First-principles data

oxygen-vacancy–sulfur complex near the interface of an amorphous Al$_{2}$O$_{3}$ film on amorphous InGaZnO$_{4}$ (2.4 Å into the amorphous InGaZnO4 from interface 1) was studied in HISS (remark: one site in one model; not checked against measurements), where its energy gain on capture of a free S atom (positive if bound) without change of the charge state +1 equals 3.31 eV, its energy gain on capture of a free S atom (positive if bound) without change of the charge state 0 equals 5.00 eV and its E$_{b}$(S) at E$_{F}$ = E$_{C}$ of a-InGaZnO$_{4}$ (vs. free S atom, E$_{b}$ > 0 means bound) equals 5.00 eV.

Within HISS, oxygen vacancy with incorporated sulfur near the interface of amorphous SiO$_{2}$ on amorphous InGaZnO$_{4}$, model 2 (1.7 Å into the amorphous SiO2 from interface 1) (remark: one site in one model; a nearby site is lower; a lower state of another sort isn't counted; includes a wider rearrangement of the stack; not checked against measurements) is found to have an energy gain on capture of a free S atom (positive if bound) without change of the charge state +1 of 4.06 eV.

Within HISS, oxygen-vacancy–sulfur complex near the interface of an amorphous Al$_{2}$O$_{3}$ film on amorphous InGaZn$_{4}$O$_{7}$ (0.1 Å into the amorphous Al2O3 from interface 1) (remark: one site in one model; includes a wider rearrangement of the stack; not checked against measurements) is found to have an energy gain on capture of a free S atom (positive if bound) without change of the charge state 0 of 5.07 eV and an E$_{b}$(S) at E$_{F}$ = E$_{C}$ of a-InGaZn$_{4}$O$_{7}$ (vs. free S atom, E$_{b}$ > 0 means bound) of 5.07 eV.

an O vacancy with added S near the interface of amorphous HfO2 on amorphous InGaZn4O7 (0.2 Å into the amorphous HfO2 from interface 1) was studied in HSE (remark: one site in one model; the defect moves or rebonds away from this site; a lower structure may be missing; not checked against measurements), where its E$_{b}$(S) at E$_{F}$ = E$_{C}$ of a-InGaZn$_{4}$O$_{7}$ (vs. free S atom, E$_{b}$ > 0 means bound) equals 1.32 eV.

Within r²SCAN, oxygen-vacancy–sulfur complex near the interface of an amorphous HfO$_{2}$ film on amorphous In$_{2}$O$_{3}$ (0.6 Å into the amorphous In2O3 from interface 1) (remark: one site in one model; includes a wider rearrangement of the stack; not checked against measurements) is found to have an energy gain on capture of a free S atom (positive if bound) without change of the charge state +1 of 2.79 eV.

a V_O–S complex near the a-Al$_{2}$O$_{3}$/bixbyite In$_{2}$O$_{3}$(001) interface (0.1 Å into the amorphous Al2O3 from interface 1) was studied in HISS (remark: one site in one model; includes a wider rearrangement of the stack; not checked against measurements), where its energy gain on capture of a free S atom (positive if bound) without change of the charge state +1 equals 1.74 eV, its energy gain on capture of a free S atom (positive if bound) without change of the charge state 0 equals 2.83 eV and its S removal energy referenced to the free atom at E$_{F}$ = E$_{v}$ + E$_{g}$ of bixbyite In$_{2}$O$_{3}$ (positive if bound) equals 2.83 eV.